DFT results

LN-type ZnSnO3
functional: mBJ
calculated minimum direct band gap: 2.649 eV
experiment: band gap 3.4 eV

GeSi4C5 (R3m), at 6 GPa
functional: optB88-vdW
average DOS within approximately ±0.2 eV of the Fermi level: 0.166 states/eV per atom